Computed values

We ran DFT-PBEsol on chalcopyrite AgGaSe2 (space group #122) (-3.6% (001) biaxial strain, out-of-plane dimension fixed) and found that its mean distance to the nearest neighbour is 2.412 Å, its shortest distance from Ga to its first shell of neighbours is 2.374 Å and its longest distance from Ga to its first shell of neighbours is 2.374 Å.

We ran DFT-PBE on Sr2ZrSnO6 (space group #12) (in the Sr2RuSnO6 lattice) and found that its mean distance to the nearest neighbour is 2.130 Å and its mean distance from the Zr site to its 6 nearest neighbours is 2.060 Å.

When SnGeTe2 (space group #123) (+2% (100) biaxial strain, out-of-plane dimension fixed) is calculated with DFT-PBEsol, the mean distance to the nearest neighbour is 3.084 Å, the shortest distance from Sn to its first shell of neighbours is 3.084 Å and the longest distance from Sn to its first shell of neighbours is 3.122 Å.

We ran DFT-PBEsol on Li7TaO6 (space group #146) (in the Li7BiO6 lattice) and found that its mean distance to the nearest neighbour is 1.959 Å and its mean distance from the Ta site to its 6 nearest neighbours is 2.025 Å.

We ran DFT-PBEsol on TaNbO5 (space group #31) (+1.5% (010) biaxial strain, out-of-plane dimension fixed) and found that its mean distance to the nearest neighbour is 1.902 Å, its shortest distance from Nb to its first shell of neighbours is 1.810 Å and its longest distance from Nb to its first shell of neighbours is 2.262 Å.

When Si2CGe (space group R3m) (+1.5% uniaxial strain along [11-20], other dimensions held) is calculated with DFT-PBE, the mean distance to the nearest neighbour is 2.047 Å, the shortest distance from C to its first shell of neighbours is 1.919 Å and the longest distance from C to its first shell of neighbours is 2.085 Å.

When SbB2N3 (space group #12) is calculated with DFT-PBEsol, the mean distance to the nearest neighbour is 1.559 Å, the lattice constant b is 2.692 Å, the lattice constant c is 10.44 Å, the β of the conventional cell is 124.8 ° and the mean distance from the Sb site to its 5 nearest neighbours is 2.307 Å.

We ran DFT-PBEsol on SrTaSbO6 (space group #216) (in the CaTaSbO6 lattice) and found that its mean distance to the nearest neighbour is 2.047 Å and its mean distance from the Sr site to its 12 nearest neighbours is 2.769 Å.